Simulation summary

[r2SCAN] Ir4B in P21/m: formation energy = -0.09 eV/atom